Simulation summary

DFT (PBEsol) run on (010) Ge2STe surface (Cm, monoclinic), 8.0 Å thin film finished: ionization potential (IP) = 4.84 eV
DFT (PBE) run on (010) TiSnO4 surface (Cmmm, orthorhombic), 10.1 Å thin film finished: ionization potential (IP) = 7.11 eV
PBE0@PBE run on (0001) CaMg2Bi2 surface (P-3m1, trigonal), 15.2 Å thin film finished: ionization potential (IP) = 4.40 eV
HSE06@PBE run on (100) α-cristobalite SiO2 surface (P43212, tetragonal), 10.1 Å thin film finished: ionization potential (IP) = 8.21 eV; vs experiment: SiO2 (amorphous): ionisation energy 9.4 eV
DFT-LDA run on (100) SrLaCuO4 surface (I4mm, tetragonal), 3.8 Å thin film finished: ionization potential (IP) = 4.62 eV
DFT (PBE) run on (100) Ga4AlAs5 surface (Imm2, orthorhombic), 4.0 Å thin film finished: ionization potential (IP) = 5.25 eV
PBEsol+D3 run on Si5GeP6, sheet (remark: doubtful: the result may have an error that comes from the set-up or the analysis) finished: ionization potential (IP) = 5.68 eV
PBE+D3(BJ) run on (11-20) CdZnSeTe surface (P3m1, trigonal), 8.7 Å thin film finished: ionization potential (IP) = 5.55 eV
DFT (PBEsol) run on (100) Cd2ZnS2Se surface (I-4m2, tetragonal), 4.1 Å thin film finished: ionization potential (IP) = 5.65 eV
DFT (PBEsol) run on (010) GaAlP2 surface (Pmc21, orthorhombic), 13.3 Å thin film finished: ionization potential (IP) = 5.44 eV
DFT (PBE) run on (100) rutile HfO2 surface, 4.9 Å thin film finished: ionization potential (IP) = 7.65 eV
PBE+D3 run on Bi2InSbTe3Se3, neutral point defect Se_Te (next to 1 Bi and 2 In) in a sheet, 20-atom simulation cell (remark: doubtful) finished: ionization potential (IP) = 5.39 eV
PBE+D3(BJ) run on SiS2 (P42/nmc, tetragonal), sheet, 2-layer finished: ionization potential (IP) = 5.52 eV
r2SCAN meta-GGA run on (0001) GaInO3 surface (R-3, rhombohedral), 18.8 Å thin film finished: ionization potential (IP) = 6.26 eV
RPBE run on (110) BN surface (F-43m, cubic), 7.6 Å thin film finished: ionization potential (IP) = 6.44 eV
r2SCAN+rVV10 run on (001) Ge surface, H-passivated thin film, t = 7.1 Å finished: ionization potential (IP) = 5.11 eV
HSE06@PBE run on W2MoTe2S2Se2, sheet finished: ionization potential (IP) = 5.20 eV
DFT-LDA run on (11-20) InGaAs2 surface (P3m1, trigonal), 6.3 Å thin film finished: ionization potential (IP) = 5.33 eV
r2SCAN+D3(BJ) run on Bi2OS2 (P4/nmm, tetragonal), sheet, 1 layer thick finished: ionization potential (IP) = 5.08 eV
r2SCAN meta-GGA run on (11-20) Cd4ZnTe5 surface (R3m, rhombohedral), 6.8 Å thin film finished: ionization potential (IP) = 5.51 eV
DFT (PBE) run on (010) GeSi2 surface (Imma, orthorhombic), H-passivated thin film, t = 5.8 Å finished: ionization potential (IP) = 4.57 eV
DFT (PBE) run on rock-salt NaF (Fm-3m), (001) surface, 6.8 Å film finished: ionization potential (IP) = 6.77 eV
DFT (PBEsol) run on Sc2InAl3N6 (P31m), (10-10) surface, 14.8 Å film finished: ionization potential (IP) = 4.28 eV
DFT-LDA run on HfSe2 (P63/mmc), sheet, 3 layers finished: ionization potential (IP) = 6.05 eV
r2SCAN meta-GGA run on (100) CsO3Cl surface (Pmn21, orthorhombic), 13.1 Å thin film finished: ionization potential (IP) = 6.57 eV
DFT-LDA run on InGaSSe (P3m1, trigonal), sheet, 1 layer thick finished: ionization potential (IP) = 6.04 eV
HSE06@PBE run on (010) GeSiO4 surface (P21/c, monoclinic), 6.5 Å thin film finished: ionization potential (IP) = 9.88 eV
HSE06@PBE run on theta-Al2O3 (C2/m), (100) surface, 17.2 Å film finished: ionization potential (IP) = 8.19 eV
DFT (PBEsol) run on (001) scheelite-type YAsO4 surface, 11.1 Å thin film finished: ionization potential (IP) = 7.41 eV
rev-vdW-DF2 run on (001) LiAgF4 surface (P21/c, monoclinic), 4.0 Å thin film finished: ionization potential (IP) = 8.71 eV
PBE+D3(BJ) run on WMoSe4 (Pmma, orthorhombic), sheet, 2-layer finished: ionization potential (IP) = 4.99 eV
DFT (PBEsol) run on (11-20) Ga2AlSbAs2 surface (P3m1, trigonal), 8.3 Å thin film finished: ionization potential (IP) = 4.91 eV